DFT results

1. TiTa$_3$Co$_8$ (space group P-4m2, tetragonal): MACE-MPA-0 (machine-learned potential) formation energy -0.2 eV/atom
2. CaMnFeP$_2$ (space group I-4m2, tetragonal): GGA-PBE net magnetic moment 0.2 μB/atom
3. Hf$_2$MoN$_3$ (space group P-3m1, trigonal), ε$_{biax}$ = +2.4% in the (0001) plane: r²SCAN density of states within about 0.2 eV of the Fermi level 0.483 states/eV per atom, mean in-plane stress, positive in tension 7.328 GPa
4. PdCoSi2 (space group P21/m): PET-OMAD-S (machine-learned potential) volume 13 Å³/atom
5. ordered Sr$_{0.5}$Ba$_{0.5}$HfO$_3$ (space group Fm-3m, cubic): SCAN volume 14 Å³/atom
6. SrPbSn$_2$O$_6$ (space group Amm2, orthorhombic), +3% [010] uniaxial strain, lateral dimensions fixed: GGA-PBE uniaxial stress, positive in tension 5.722 GPa
7. NiVAsO$_6$ (space group Cc, monoclinic): GGA-PBEsol theoretical band gap 0.9 eV
8. CoAgCu$_2$Al$_6$ (space group P3m1, trigonal), +1.6% [0001] uniaxial strain, lateral dimensions fixed: GGA-PBEsol (remark: doubtful) energy relative to the unstrained cell 3.026 meV/atom